Simulation summary

## Ni2Si (dinickel silicide) in No. 62, vanadium hopping between interstitial positions, lattice constants ordered as b < a < c
DFT (r2SCAN) results
Bader charge of V (at the transition state): 0.95 e
magnetic moment of V (at the transition state): 0 μB
relaxation volume (at the transition state): 22.9 Å³
shortest V-Ni distance (at the transition state): 2.13 Å
shortest V-Si distance (at the transition state): 2.23 Å

## ZrSi2 (zirconium disilicide) in No. 63, vanadium hopping between interstitial positions, cell edges c, a, b in order of increasing length
DFT (r2SCAN) results
Bader charge of V (in the lowest state): 0.42 e
magnetic moment of V (in the lowest state): 0 μB
relaxation volume (in the lowest state): 18.3 Å³
shortest V-Si distance (in the lowest state): 2.28 Å
shortest V-Zr distance (in the lowest state): 2.84 Å